Calculated properties

r2SCAN gives the (100) surface of Sc16GaGe7Se32 (P-43m) a surface energy of 0.4 J/m².
r2SCAN predicts that the (11-22) surface of Zr3Ta2Ga3 (P63/mcm) has a surface energy of 2.2 J/m².
r2SCAN predicts that CuSbS3(0001) surface (R-3) has a surface energy of 0.0 J/m².
r2SCAN gives the (411) surface of BaMg11 (I41/amd) a surface energy of 0.8 J/m².
r2SCAN gives the (10-12) surface of B82-Zr2Al (P63/mmc) a surface energy of 1.9 J/m².
r2SCAN gives the (10-11) surface of SrPd3In2 (P6/mmm) a surface energy of 1.1 J/m².
r2SCAN gives Nb6RuPd(201) surface (Pm-3) a surface energy of 2.6 J/m².
r2SCAN+rVV10 gives the (02-21) surface of HfNi3 (R-3m) (no spin) a surface energy of 2.8 J/m².
r2SCAN+U gives Ti2VO4(201) surface (C2/m) a surface energy of 1.1 J/m².
r2SCAN+rVV10 gives PdTe7Se32(-111) surface (P1) (remark: perhaps lowered by a distortion) a surface energy of 0.2 J/m².
r2SCAN gives Hf2O(010) surface (Pnnm) a surface energy of 2.0 J/m².
r2SCAN gives Ag2CuSbTe4(111) surface (I-42m) a surface energy of 0.3 J/m².
r2SCAN gives the (2-10) surface of LiSr3Pd (P-1) a surface energy of 0.4 J/m².
r2SCAN gives the (331) surface of C15 LaMg2 (Fd-3m) a surface energy of 0.9 J/m².
r2SCAN gives Cu2GeSeS2(110) surface (Cc) a surface energy of 0.4 J/m².
r2SCAN+U gives the (120) surface of Ni5ZrO4(BO3)2 (Pmc21) a surface energy of 1.0 J/m².